DFT results

Task: estimate the r2SCAN result for diffusion of interstitial platinum in Mo2C (molybdenum hemicarbide) (Pbcn) (setting with a shortest and b longest).
Answer: QB(Pt, TS) from Bader charge analysis -0.68 e, local magnetic moment on Pt in the transition state 0 Bohr magnetons, saddle-point relaxation volume 17.5 Å³, d_min(Pt-C) at the TS 2.27 Å and d_min(Pt-Mo) at the TS 2.38 Å

Q: What does PBEsol give for manganese substituting for silicon at the Σ5 (210)[001] symmetric tilt grain boundary in fluorite NiSi2 (Γ = 1/1.30 atoms/nm²) (remark: not checked against measurements; the cut leaves faces that lie above the crystal's plain ones)?
A: The change in ideal work of separation per segregant atom, Rice-Wang thermodynamic model, segregant at its most favourable site on either fracture surface (negative if embrittling) is 0.35 eV.

Q: What does RPBE ΔSCF on r²SCAN+rVV10 geometries give for an In atom (in CH3In; bonded to C, and to 3 Ta of the surface) of reacted InMe3 (split into CH3In (on Ta) and 2 × CH3 (on Ta)) on clean Ta(110) surface (adsorbed at a surface density of 0.81 × 10¹⁴ per cm²) (remark: its lab check passed, but had no case like this; its calibration, in a metal, may not carry over; other products may be lower)?
A: The binding energy of the In 3d5/2 photoemission line (zero at the Fermi level, calibrated using one measured line) is 443.77 eV.

Q: What does r2SCAN give for a Ga atom (bonded to 5 O; 2.38 Å from the defect) at an O vacancy with two H 2.1 and 4.1 Å away (charge +2; as one H on metal and a hydroxyl; the missing O was bonded to 1 In and 2 Ga; the metals nearest to the vacant site are Ga at 2.4 Å, In at 2.5 Å, Ga at 2.6 Å, In at 3.2 Å and In at 3.3 Å) in amorphous In-Ga-Zn oxide (In:Ga:Zn = 3:2:1) (remark: such values missed their lab check; a learned potential made the glass)?
A: The quadrupole interaction constant C_Q of the ⁷¹Ga nucleus is 9.7 MHz and the η (EFG) is 0.87.

Task: estimate the HSE06 on r²SCAN geometries result for an O atom (bonded to 3 In and 1 Zn; 3.81 Å from the defect) at interstitial H (charge -1; as a hydroxyl; nearest metals Zn at 2.5 Å, Zn at 2.6 Å, Zn at 2.6 Å, In at 2.7 Å and In at 2.8 Å) in amorphous indium zinc oxide with an atomic In:Zn ratio of 2:1 (remark: such values missed their lab check; a learned potential made the glass; it may ionize in a larger cell; metals trap two of the electrons, and in HSE06 such forms are almost never as stable as charge +1).
Answer: ¹⁷O quadrupole coupling C_Q (eQV_zz/h) -1.90 MHz

Task: estimate the PBEsol on r²SCAN geometries result for Rh solute in TaC (tantalum(IV) carbide) (Fm-3m) (chemical-potential range limited by precipitation of the pure elements or by vacancies forming spontaneously, without other compounds as competing phases) (remark: the same calculation in r2SCAN missed its lab check).
Answer: activation energy for Ta-vacancy-mediated diffusion at equilibrium under Ta-rich conditions, referenced to the most stable site 7.77 eV, equilibrium activation energy for diffusion by the C vacancy mechanism, relative to its most stable site (Ta-rich limit) 3.66 eV, equilibrium activation energy for diffusion by the Ta vacancy mechanism, relative to its most stable site (C-rich limit) 7.34 eV and activation energy for C-vacancy-mediated diffusion at equilibrium under C-rich conditions, referenced to the most stable site 4.95 eV

Task: estimate the PBEsol result for a single Co adatom at a B step (with a triangular microfacet) of Zr(0001) (remark: functionals disagree on its spin).
Answer: distance to the nearest Zr atom at the step's foot 2.32 Å and unsigned Hirshfeld atomic spin moment at the foot of the step 0.00 Bohr magnetons

Q: What does ωB97M-V//r²SCAN+rVV10 give for the reaction OH* + CF3COOH → O2CCF3* + H2O (surface group's replacement) on OH-terminated anatase TiO2(001) with 4.7 terminal OH groups per nm² (1.28 nm² surface cell) (remark: not checked against measurements; a higher saddle may lie on the way; the saddle covers only a later part of the step; the saddle covers only part of the step)?
A: The reverse barrier height with respect to the products in their adsorbed state is 0.00 eV.

Task: estimate the HSE06-D3(BJ)//r²SCAN+rVV10 result for the etch step *Ga + *OH + HF(g) + H2O(g) → *Ga-F + H2O(g) + H2O(g) (HF turning OH into H2O, with H2O as the proton's relay) on hydroxylated β-Ga2O3(010), with 5.8 terminal OH and 5.8 bridging OH per nm² (1.37 nm² cell) (remark: not checked against measurements; a barrierless path may exist; a better way to the gas may need less; a higher saddle may lie on the way; the saddle covers only a later part of the step).
Answer: overall energy barrier (largest increase from any state to a subsequent one, including desorption) 1.90 eV

Task: estimate the r²SCAN on r²SCAN+rVV10 geometries result for a surface O atom (bonded to Si, and to Hf of the adsorbate; 0.2 Å above the adsorbate-free surface's top heavy atom) beside reacted HfCp(NMe2)3 (turned into C11H24HfN3 (with H from the slab, on O)) on β-Si3N4(0001) surface with 6.0 OH and 6.0 NH groups per nm² (adsorbed at a surface density of 0.67 × 10¹⁴ per cm²) (remark: the surface is metastable, as it has a lower form; other products may be lower).
Answer: Bader effective charge of oxygen in the ground state -1.54 e and q_Bader(O) with the core hole (hole charge included) -0.89 e

Task: estimate the r²SCAN molecular dynamics result for the recoil ejection of N from the surface of initially bare Ru(0001), then modified (added N: 1.3 per nm²) (kick along the outward normal to the N atom, which has 3 N-Ru bonds to the surface and is outermost, 0.76 nm² cell at 0 K) (remark: this method missed its lab check on differences between elements' cohesive energies).
Answer: energy threshold for recoil-induced ejection (E_thr) 6.41 eV and threshold recoil energy as a multiple of the removal energy without relaxation 1.03

Q: What does rev-vdW-DF2 on r²SCAN+rVV10 geometries give for single Sc atom on free-standing monolayer 1H-WS2 with a V_WS6 vacancy complex (one W and its six S neighbours missing) (remark: the same calculation in r2SCAN+rVV10 missed its lab check; the empty opening is metastable)?
A: The binding energy at the most stable site, relative to the free atom (positive = bound) is 7.45 eV, the transition-state energy for penetration relative to the free atom is -7.17 eV, the most favorable site energy, adatom on the perfect sheet as reference is -5.64 eV and the energy relative to an adatom on the pristine sheet at the transition state for passing through is -5.36 eV.

Task: estimate the RPBE result for an isolated Ag adatom on Rh(111) under 3% biaxial compressive strain (remark: the same calculation in r2SCAN+rVV10 missed its lab check on metal adatoms).
Answer: adsorption energy relative to the free atom (negative = bound) -1.947 eV

Task: estimate the DD-PBE0 on HSE06 geometries result for Hf on Al's site next to a vacancy of Al in θ-Al2O3 (C2/m) (charge +1, spin 3/2, on the Al site with 4 O at a mean 1.77 Å and the Al site with 4 O at a mean 1.77 Å, about Cs symmetry, nucleus: Al with 4 O at 1.74 to 1.80 Å, 1.8 Å from the atom with the most spin, mean of 2 alike) (remark: the ground state is unsure; the isotropic part lacks core polarization).
Answer: ²⁷Al isotropic hyperfine coupling constant -9.42 MHz and ²⁷Al anisotropic hyperfine constant b (A∥ = a + 2b) 0.41 MHz

Q: What does DD-PBE0 on HSE06 geometries give for Hf_Al–Sc_Al in wurtzite aluminium nitride (P63mc) (charge 0, spin 1/2, about C1 symmetry, nucleus: Hf with 4 N at 2.02 to 2.09 Å, part of the defect, 3.02 Å from the atom with the most spin) (remark: hardly checked against measurements for such a metal; the isotropic part lacks core polarization)?
A: The isotropic component of the ¹⁷⁷Hf hyperfine tensor is 73.4 MHz and the dipolar ¹⁷⁷Hf hyperfine coupling constant T (A∥ = a_iso + 2T) is 24.6 MHz.

Task: estimate the RPBE//rev-vdW-DF2 result for the reaction Al(dmap)(CH3)2* → Al(CH3)2* + dmap* on Al/Cu-terminated η2-CuAl(001) (axes b < c < a) (dmap: 1-dimethylamino-2-propoxide) (remark: the barrier may be too low, as DFT didn't follow the whole path).
Answer: transition-state energy relative to the adsorbed reactant 0.99 eV and transition-state energy relative to the gas-phase reactant 0.78 eV